First-principles data

We ran r2SCAN on La3Pt4Au2 (C2/m) and found that its V/N is 23.2 Å^3/atom.

When strontium nickel germanide (Sr2NiGe3) (Fmmm) is calculated with r2SCAN, the real dielectric function ε1(633 nm) is 4.2 and the ε2 at 633 nm is 11.

In experiments on In2O3 (Ia-3), the electron mass is 0.3 m_e (density-of-states). We ran r2SCAN on indium oxide (In2O3) (C2/m) and found that its CBM effective mass is 0.20 m_0.

We ran r2SCAN on Ca2CuAu3Sn4 (P-4m2) and found that its Ca-3d N(EF) per eV per Ca atom is 0.27, its Cu-3d N(EF) per eV per Cu atom is 0.13, its Au-5d N(EF) per eV per Au atom is 0.094, its Sn-5s N(EF) per eV per Sn atom is 0.061 and its Sn-5p N(EF) per eV per Sn atom is 0.48.

When scandium rhodium silicide (Sc5Rh4Si10) (P4/mbm) is calculated with r2SCAN, the ⟨V_Bader⟩(Sc) is 11.1 Å3, the ⟨V_Bader⟩(Rh) is 21.1 Å3 and the ⟨V_Bader⟩(Si) is 16.8 Å3.

When sodium ytterbium cadmium antimonide (Na2YbCdSb2) (Pmc21) is calculated with r2SCAN+rVV10, the Sb 5s-band center vs. VBM (occupied states) is -9.77 eV, the Sb 5p orbital occupancy per atom is 4.3 and the Sb 5p-band center vs. VBM (occupied states) is -2.72 eV.

When magnesium nickel cobalt oxide (MgNiCo2O6) (P-1) is calculated with r2SCAN+U, the Bader partial charge averaged over Mg sites is 1.76 e, the Bader partial charge averaged over Ni sites is 1.34 e, the Bader partial charge averaged over Co sites is 1.65 e and the Bader partial charge averaged over O sites is -1.07 e.

When zinc tin oxide (ZnSnO3) (R-3c) is calculated with r2SCAN, the first-order pressure coefficient of the electronic gap is 49.1 meV/GPa, the calculated dE_g/d ln V is -9.11 eV, the calculated logarithmic volume derivative of the minimum direct bandgap is -9.11 eV and the hydrostatic bulk modulus is 185 GPa.

When LaMgPd intermetallic (P-62m) is calculated with r2SCAN, the V/N is 24.0 Å^3/atom.

We ran r2SCAN on CePt intermetallic (Cmcm) and found that its μ_Ce is 0.94 Bohr magnetons.

When Th2O(AsO3)(AsO4) (Cm) is calculated with r2SCAN, the energy above the convex hull is 58 meV/atom, the cohesive energy Ec is 6.06 eV per atom, the volumetric mass density is 6.70 g/cm3 and the SOC-corrected formation energy is -2.697 eV per atom.

We ran r2SCAN on La2Ni2Al intermetallic (Immm) and found that its CIE L* is 80, its colour parameter a* is 1, its b* is 0.00 and its chroma (C*ab) is 1.

We ran r2SCAN on LaMg6Ga2 intermetallic (P4/mmm) and found that its unscreened plasma frequency is 4.77 eV, its Fermi-surface rms average of vF is 7.59 ×10⁵ m/s, its product of electrical resistivity ρ and carrier mean free path λ is 17.3 ×10⁻¹⁶ Ω m², its lowest free-carrier plasma energy is 4.76 eV, its maximum Drude plasma frequency is 4.81 eV and its resistivity × MFP along the best axis is 17.0 ×10⁻¹⁶ Ω m².

When manganese protactinium sulfide (MnPa2S6) (Pnnm) is calculated with r2SCAN+rVV10 shifted to the HSE06 gap, the refractive index along the a axis at 589 nm is 3.54, the refractive index for 589 nm light polarised parallel to the b-axis is 3.68 and the n (E ∥ c, λ = 589 nm) is 4.06.

When Cr6BC3 (Amm2) is calculated with r2SCAN, the Bader partial charge averaged over Cr sites is 0.97 e, the Bader partial charge averaged over B sites is -1.18 e and the Bader partial charge averaged over C sites is -1.55 e.

We ran r2SCAN on calcium gold antimonide (Ca2Au3Sb) (Pmm2) and found that its calculated Eg is 0.00 eV.

When TaFeRuIr (Pmmm) is calculated with r2SCAN, the imaginary dielectric function ε2 (interband only) at 3 eV is 29 and the imaginary dielectric function ε2 (interband only) at 5 eV is 12.

When Sm2Hf2O5S2 (I4/mmm) is calculated with r2SCAN, the CBM effective mass is 0.57 m_0.

When Na3Fe(AsO4)(BO3) (P21/m) is calculated with r2SCAN+U, the calculated Eg is 2.25 eV.

When zinc manganese selenide (Zn4MnSe5) (I-4) is calculated with r2SCAN+rVV10 shifted to the HSE06 gap, the long-wavelength refractive index is 2.45, the high-frequency relative permittivity is 5.99, the refractive index at 589 nm is 2.61, the birefringence Δn at long wavelengths is 0.000, the birefringence at 589 nm is 0.002 and the threshold energy for direct absorption of 1 per micrometer is 2.64 eV.

We ran r2SCAN+U on AgMnPO4 (P-1) and found that its CBM effective mass is 0.54 m_0.

When Mg2OS (Pmmn) is calculated with r2SCAN, the elastic tensor component C44 is 84.4 GPa, the elastic tensor component C55 is 35.7 GPa and the elastic tensor component C66 is 85.1 GPa.

We ran r2SCAN on Hf3ZrAl8 intermetallic (R3m) and found that its unscreened plasma frequency is 1.91 eV, its Fermi-surface rms average of vF is 3.46 ×10⁵ m/s, its product of electrical resistivity ρ and carrier mean free path λ is 54.9 ×10⁻¹⁶ Ω m², its lowest free-carrier plasma energy is 1.91 eV, its maximum Drude plasma frequency is 1.92 eV and its resistivity × MFP along the best axis is 54.8 ×10⁻¹⁶ Ω m².

When Y2PdGa2 intermetallic (P4/mbm) is calculated with r2SCAN, the imaginary dielectric function ε2 (interband only) at 0.5 eV is 38, the imaginary dielectric function ε2 (interband only) at 0.75 eV is 44, the imaginary dielectric function ε2 (interband only) at 1 eV is 31, the imaginary dielectric function ε2 (interband only) at 1.25 eV is 23, the imaginary dielectric function ε2 (interband only) at 1.5 eV is 21 and the imaginary dielectric function ε2 (interband only) at 2 eV is 18.

When Y2PtGa3 (Cm) is calculated with r2SCAN, the real dielectric function ε1(633 nm) is -1.8 and the ε2 at 633 nm is 21.

We ran r2SCAN+rVV10 on K3SbSeS3 (R3c) and found that its absolute value of the nuclear quadrupole coupling constant of sulfur is 33.3 MHz and its max. NQR freq. (S) is 16.6 MHz.

We ran r2SCAN on tungsten nitride (W5N6) (P63/mcm) and found that its formation energy per atom is -0.51 eV per atom.

When Mg3Ag8 intermetallic (C2/m) is calculated with r2SCAN, the formation energy per atom is -0.14 eV per atom.

We ran r2SCAN on yttrium zirconium boride (YZrB4) (P6/mmm) and found that its formation energy per atom is -0.85 eV per atom.

When Ca4TiSn3Si4O20 (P-1) is calculated with r2SCAN, the valence-band separation Ev1 − Ev2 is 0.01 eV.

When Ba3InAl2O8 (C2/m) is calculated with r2SCAN, the Bader partial charge averaged over Ba sites is 1.59 e, the Bader partial charge averaged over In sites is 2.00 e, the Bader partial charge averaged over Al sites is 2.54 e and the Bader partial charge averaged over O sites is -1.48 e.

We ran r2SCAN on Ba5La (Cm) and found that its V/N is 60.2 Å^3/atom.